transition-state theory on rev-vdW-DF2//r2SCAN+rVV10 gives the reaction O-H* + SiH3Cl → O-SiH2Cl* + H2 on methylated amorphous SiO2 as a model for SiOCH, with 2.8 Si–CH3 nm⁻² and 1.4 OH nm⁻² (1.45 nm² periodic slab, gas held at 10 Pa) (remark: this method missed its lab check on sticking probabilities; one patch of a glass that a learned potential made; the slab may have a lower form; with estimated vibrations) a log10 of the net rate per site in s⁻¹, ignoring competing reactions (150 °C) of -12.4, a log10 of the net rate per site in s⁻¹, ignoring competing reactions (250 °C) of -9.9, a log10 of the net rate per site in s⁻¹, ignoring competing reactions (350 °C) of -8.2 and a log10 of the net rate per site in s⁻¹, ignoring competing reactions (450 °C) of -7.0.

RPBE//rev-vdW-DF2 predicts that Al5 W1(10-11) surface in P6322 (outer planes as cut: Al/Al/Al/Al at depths of 0.0/0.3/0.6/0.9 Å, number 1 by rising energy of 2 such terminations, which differ deeper down) (remark: not checked against measurements) has a surface energy (at mid-range chemical potentials) of 1.37 J/m2.

r2SCAN gives an O atom (bonded to 3 In and 1 Ga; 3.53 Å from the defect) at interstitial H (charge +1; as a hydroxyl; nearest metals Ga at 2.5 Å, Zn at 2.7 Å, In at 2.9 Å, Ga at 3.0 Å and In at 3.0 Å) in amorphous InGaZnO4 with a low mass density of 5.24 g cm⁻³ (remark: not checked against measurements; a learned potential made the glass; without the cell's charged background, about 0.2 eV higher per unit of positive charge; with the core hole its sign may differ) an initial-state O 1s binding-energy shift (relative to its element's mean in the defect-free film) of 0.74 eV and an initial-state O 1s binding-energy shift (relative to the same atom without the defect) of 0.20 eV.

DD-RSH-CAM gives F on O's site in monoclinic HfO2 in P21/c (on the 4e site with 3 Hf + 1 O neighbours at a mean 2.19 Å) (remark: a charge may not be stable; this method missed its lab check on levels) a zero phonon line (hole capture at charge 0) of 6.28 eV, a relaxation energy (hole capture at charge 0) of 1.09 eV, a mean phonon energy (hole capture at charge 0) of 66 meV, a lower bound on the Huang Rhys factor (hole capture at charge 0) of 16.6, a classical barrier to nonradiative capture (hole capture at charge 0) of 6.17 eV and an emission peak if radiative (hole capture at charge 0) of 5.19 eV.

HSE06-D3//r2SCAN+rVV10 predicts that SiH3(NEt2) adsorbed on β-Si3N4(0001) with 6.0 NH2 and 6.0 NH per nm² (associative (non-dissociative) adsorption at 0.67 nm⁻²) (remark: not checked against measurements) has an adsorption energy (negative if bound) of -0.59 eV.

ωB97M-V//ωB97X-D3(BJ) gives the Br⁻ + AlBr2(CO) dissociation channel of isolated AlBr3(CO)⁻ (remark: not checked against measurements) a dissociation energy at 0 K of 2.71 eV.

r2SCAN predicts that an O vacancy (charge +1; the missing O was bonded to 3 Ga; nearest metals Ga at 1.7 Å, Ga at 1.9 Å, Ga at 2.1 Å, Ga at 2.8 Å and Zn at 3.1 Å) in amorphous GaZnO_x (Ga/Zn = 5/1) (remark: not checked against measurements; a learned potential made the glass; this form is never the stable one in HSE06) has a standard deviation of the whole ESR pattern from In, Ga and H hyperfine splittings of 74.5 mT, a standard deviation of the whole ESR pattern from In, Ga and H hyperfine splittings (without the nucleus that adds most) of 10.7 mT and a participation ratio of the spin (as a share of a cell of about 170 atoms) of 0.042.

r2SCAN-D4//ωB97X-D3(BJ) predicts that the O⁻ + SbCl2⁺ ion-pair channel of gas-phase SbOCl2 under electron impact (remark: not checked against measurements) has a thermochemical threshold energy at 0 K of 9.98 eV.

r2SCAN+rVV10//rev-vdW-DF2 predicts that the reaction TiCpCl2* → TiCl2* + (Cp)* on Al-terminated Al3Ti(110) (remark: the same calculation in rev-vdW-DF2 missed its lab check; may include the slab's own magnetism; DFT didn't follow the whole path; an earlier saddle may be higher) has an activation barrier from the adsorbed reactant of 1.55 eV.

HISS gives nitrogen substituting for oxygen in amorphous indium gallium oxide with In:Ga = 2:1 (on a fourfold-coordinated O site with In neighbors at 2.14, 2.16, 2.20 and 2.38 Å in the defect-free host) (remark: a learned potential made the glass; not checked against measurements, and a related check on crystals missed; a single hole may be bound too weakly; one site in one model) an effective correlation energy U of -0.56 eV.

ωB97M-V//ωB97X-D3(BJ) predicts that gaseous RuH⁻ (triplet, anion of: ruthenium monohydride) (remark: the singlet is spin-contaminated, so the true gap is probably about twice this; spin-contaminated) has an electronic energy of the singlet relative to the triplet of 0.50 eV.

scalar-relativistic Hartree-Fock gives an isolated system of one neutral nitrogen atom and one neutral gallium atom (lowest electronic state found, head-on collision, vs. center-of-mass energy) (remark: not checked against measurements) a distance of closest approach (at 3 eV) of 1.465 Å, a distance of closest approach (at 10 eV) of 1.247 Å, a distance of closest approach (at 30 eV) of 1.025 Å, a distance of closest approach (at 100 eV) of 0.766 Å, a distance of closest approach (at 300 eV) of 0.559 Å and a distance of closest approach (at 1000 eV) of 0.3801 Å.

r2SCAN+rVV10//rev-vdW-DF2 predicts that Al(N(CH3)2)2* dissociation to Al(N(CH3)2)* + N(CH3)2* on the mixed Al/Ir termination of IrAl(110) (remark: this method puts whole depositions too far uphill) has a reaction energy (each species adsorbed separately) of 0.43 eV.

r2SCAN predicts that a Ga atom (bonded to 4 O at 1.81 to 1.91 Å) in amorphous indium gallium zinc oxide with an atomic ratio of In:Ga:Zn = 1:1:4 (sample 2, generated by quenching, no defect introduced) (remark: such values missed their lab check; a learned potential made the glass) has a quadrupole coupling C_Q of ⁷¹Ga of 12.1 MHz and a field-gradient asymmetry η of 0.36.

r2SCAN (VASP) predicts that Al on In's site at the coherent twin boundary on (111) in InP in F-43m (a rotation twin, charge 0) (remark: not checked against measurements) has a segregation energy (on the site nearest the fault plane, negative if bound) of 0.016 eV and a segregation energy (on the lowest site near the fault, negative if bound) of -0.003 eV.

rev-vdW-DF2 gives the bond scission of adsorbed NBN that gives BN* and N* on rhodium (111) (remark: this method missed its lab check) an activation barrier from the adsorbed reactant of 1.07 eV.

PBEsol predicts that (Hf, C)-codoped AlN in the layered hexagonal structure (buckling fixed at zero, 4.17% cation and 4.17% anion substitution, respectively) (fully relaxed, single Al46Hf2C2N46 SQS) (remark: not checked against measurements) has an energy relative to the wurtzite phase of 164.9 meV per formula unit.

B3LYP-D4/C-PCM with no outer waters predicts that [WO2(C2HO4)(C2H2O4)(OH)(H2O)]⁰(aq) (distorted octahedral, singlet, ligand bound by 2 carboxyl O, protonated at carboxyl O ×3; ligand, in any protonation state: oxalate) has a highest harmonic wavenumber of 3768 cm-1.

HSE06 gives Sr on the Zr site (Sr(Zr)) in polar orthorhombic zirconia (remark: this charge state isn't settled) a distance from the Sr atom to its nearest neighbour, O (charge +2) of 2.25 Å, a displacement of the Sr atom from the lattice site (charge +2) of 0.26 Å, a distance from the Sr atom to its nearest neighbour, O (charge +1) of 2.26 Å, a displacement of the Sr atom from the lattice site (charge +1) of 0.08 Å, a distance from the Sr atom to its nearest neighbour, O (charge 0) of 2.26 Å and a displacement of the Sr atom from the lattice site (charge 0) of 0.08 Å.

HSE06 on r2SCAN geometries gives a Zn atom (neighbours O at 1.95, 1.95, 1.97 and 2.06 Å; H at 2.03 Å; nearest metal Zn at 2.92 Å; 2.03 Å from the defect) at interstitial H (charge 0; as H on metal; nearest metals Zn at 2.0 Å, Zn at 2.1 Å, Ga at 2.8 Å, Zn at 2.9 Å and Ga at 3.0 Å) in amorphous indium gallium zinc oxide with an atomic ratio of In:Ga:Zn = 2:2:1 (remark: a learned potential made the glass; this form is never the stable one in HSE06) a net s spin on the atom (in its PAW sphere) of -0.008 electrons, a net p spin on the atom (in its PAW sphere) of -0.004 electrons and a net d spin on the atom (in its PAW sphere) of 0.023 electrons.

r2SCAN+rVV10 gives F2 on clean Ti(0001) (coverage 0.84 per nm², reacted: split into 2 × F (on Ti), 1 F-F bond opened) (remark: the slab's magnetism is unchecked; the slab's magnetism is probably much exaggerated; some Bader basins are ill defined) a net Bader charge on the adsorbate's original atoms of -1.62 e.

r2SCAN-D4//ωB97X-D3(BJ) predicts that the C⁺ + I + 2e⁻ channel of gas-phase CI electron ionization (remark: not checked against measurements) has a thermochemical threshold energy at 0 K of 14.55 eV.

a mean-field microkinetic model on optB88-vdW//rev-vdW-DF2 (worse than guessing on published processes) predicts that thermal-mode ALD of Mo3Si, step 1 MoOCl4, step 2 SiHCl3, step 3 H2, on the Si-terminated Mo3Si(110) growth surface (doses: 10 Pa for 2 s then 100 Pa for 10 s then 100 Pa for 10 s, with 5 s purges) (remark: this model missed its lab check; some by-products' volatility is assumed; saturation is unsure, as dense layers rebuild the surface; no growth of Mo3Si, with solid SiO2 favoured; that may be false, as this functional puts deposition too far uphill) has a net Mo growth per cycle (100 °C) of 0.00 atoms/nm² and a net Si growth per cycle (100 °C) of 0.00 atoms/nm².

When LuZn (Pm-3m) is measured, a = 3.491 Å (CsCl type, 298 K). r2SCAN gives B2 LuZn a lattice constant a of 3.460 Å.

RPBE on r2SCAN+rVV10 geometries gives a zero-bias junction of w-Ga0.67Sc0.33N(0001) with N-terminated TaN(111) on both sides (idealized single-domain stack with sharp interfaces, film of 8 cation planes with minority cations ordered in zigzag chains, its in-plane lattice imposed on TaN (NaCl prototype)) (remark: the same calculation in r2SCAN+rVV10 missed its lab check; the electrode is strained by up to 6.5%; an electrode reconstructed; includes any change in the interface's bonding) a change in the electron barrier on polarization switching (pointing away from the electrode minus toward it) of 0.32 eV.

PBEsol (partly with r2SCAN force constants) + T-matrix predicts that Hf on the Ga site (Hf(Ga)) in gallium nitride (GaN) (defect charge of +1) (remark: not checked against measurements; the defect's scattering is probably a little low; a weak resonance can come from the cell's size; from a small supercell, whose images affect the defect strongly) has a resonant phonon-scattering frequency of 2.8 THz.

LAK on r2SCAN geometries predicts that a Zn atom (bonded to 4 O; 2.90 Å from the defect) at interstitial H (charge -1; as a hydroxyl; nearest metals Zn at 2.5 Å, In at 2.5 Å, In at 2.5 Å, In at 2.7 Å and Zn at 2.9 Å) in amorphous In-Ga-Zn oxide (In:Ga:Zn = 4:2:3) (remark: such values missed their lab check; a learned potential made the glass; it may ionize in a larger cell; metals trap two of the electrons, and in HSE06 such forms are almost never as stable as charge +1; the sign means little, as η is near 1) has a quadrupole coupling C_Q of ⁶⁷Zn of -12.1 MHz.

PBE0-D3(BJ)//ωB97X-D3(BJ) gives the complex of WHF5 with Al(CH3)2F formed when WF6 and AlH(CH3)2 exchange ligands in the gas phase (singlet spin state) (remark: not checked against measurements) an enthalpy at 298 K relative to the separated reactants of -140.4 kJ/mol.

r2SCAN predicts that an O atom (bonded to 3 In and 1 Zn; 3.35 Å from the defect) at an O vacancy holding two H (charge 0; as two H on metals; the missing O was bonded to 3 In and 1 Zn; nearest metals In at 2.1 Å, In at 2.2 Å, Zn at 2.3 Å, In at 3.1 Å and In at 3.2 Å) in amorphous indium gallium zinc oxide with an atomic ratio of In:Ga:Zn = 10:1:1 (remark: such values missed their lab check; a learned potential made the glass) has a quadrupole coupling C_Q of ¹⁷O of 1.97 MHz and a field-gradient asymmetry η of 0.42.

r2SCAN+rVV10 predicts that an antiparallel bilayer of HfSe2 sliding from AbC AcB to AbC BaC stacking (at +4% biaxial strain, sites lettered from the bottom, anions in capitals) (remark: not checked against measurements) has a peak interlayer shear stress of 239 MPa, a 2D elastic constant C11 of one layer of 61.7 N/m and a 2D elastic constant C12 of one layer of 6.8 N/m.

RPBE + a wind-force scattering model predicts that the migration of a substitutional Rh impurity atom into a neighboring V_Au in gold (Au) in Fm-3m (jump vector (0, 0.5, 0.5) in fractional coordinates, jump length 2.92 Å) (remark: the same calculation in r2SCAN missed its lab check; may depend on the cell's size) has an electron-wind coefficient K, the wind's effective charge times the resistivity (negative if pushed along the electron flow) (current along the jump) of -265 μΩ cm.

r2SCAN gives an O atom (bonded to 1 In, 1 Ga and 2 Zn; 2.57 Å from the defect) at an O vacancy (charge 0; the missing O was bonded to 1 In, 2 Ga and 1 Zn; nearest metals Ga at 1.6 Å, Ga at 1.7 Å, Zn at 1.8 Å, In at 2.8 Å and Ga at 3.2 Å) in amorphous In-Ga-Zn oxide (In:Ga:Zn = 1:3:6) (remark: such values missed their lab check; a learned potential made the glass) a quadrupole coupling C_Q of ¹⁷O of -2.76 MHz and a field-gradient asymmetry η of 0.63.